Simulation summary

| compound | space group | theory | remark | result |
|---|---|---|---|---|
| B₆As (101̄1)/SrBi₂O₄ (100) interface | - | r²SCAN+rVV10 with HSE06 band edges | - | valence band offset of B₆As with respect to SrBi₂O₄ 1.30 eV; conduction band offset of B₆As with respect to SrBi₂O₄ 1.16 eV |
| ZnO–CdZnO (Cd content 6.25%) heterointerface (substrate: Mg₀.₃₁₂₅Zn₀.₆₈₇₅O(0001)) | - | HSE06 with spin–orbit coupling | this method failed a lab check: barrier for holes | valence band offset of ZnO with respect to Cd₀.₀₆₂₅Zn₀.₉₃₇₅O -0.0386 eV |
| I-42m Cu2CdGeSe4(001) on F-43m InP(100) | - | r²SCAN+rVV10 with HSE06 band edges | - | valence band offset of Cu₂CdGeSe₄ with respect to InP -0.506 eV; conduction band offset of Cu₂CdGeSe₄ with respect to InP -1.06 eV |
| Mo₀.₅W₀.₅S₂/WS₂ heterobilayer | - | r²SCAN+rVV10 with HSE06 band edges | - | conduction band offset of Mo₀.₅W₀.₅S₂ with respect to WS₂ -0.221 eV |
| BaMoO₃ (111) deposited on Ba₅Nb₄O₁₅ (0001) | - | r²SCAN+rVV10 | - | shortest interfacial contact distance 2.06 Å; interface dipole barrier 1.81 eV |
| ZnTe (100) deposited on BiOCl (001) | - | r²SCAN+rVV10 | - | work of separation (WoS) 0.200 J/m^2; shortest interfacial contact distance 3.23 Å; interface dipole barrier 0.177 eV |
| Mo (110) on a BaF₂ (110) substrate | - | r²SCAN+rVV10 | this method failed a lab check: a work of adhesion's change between two substrates | interfacial cleavage energy 0.570 J/m^2; work of adhesion (capped at twice the metal surface energy) 0.566 J/m^2; Young's contact angle 146 degrees |
| V₈N (100) deposited on Nb₃Se₄ (101̄0) | - | r²SCAN+rVV10 | - | work of separation (WoS) 2.73 J/m^2; shortest interfacial contact distance 2.41 Å; Φ(V₈N) − Φ(Nb₃Se₄) -0.201 eV |
| ZrGe₂ (010) deposited on CaGeN₂ (001) | - | r²SCAN+rVV10 | this method failed a lab check: work of separation | work of separation (WoS) 2.47 J/m^2 |
| Cmce LaOS(201) on P63/mmc LiO(10-12), fit 2 | - | r²SCAN+rVV10 with HSE06 band edges | - | valence band offset of LaOS with respect to LiO 1.27 eV; conduction band offset of LaOS with respect to LiO -0.583 eV |
| orthorhombic GeN₂Zn | Pna2₁ | r2SCAN | - | r2SCAN high-frequency relative permittivity 5.49 |
| Mo₀.₅W₀.₅Se₂/WTeSe heterobilayer | - | HSE06 with r²SCAN's spin-orbit shift | - | calculated bandgap of WTeSe 1.49 eV; calculated bandgap of Mo₀.₅W₀.₅Se₂ 1.76 eV |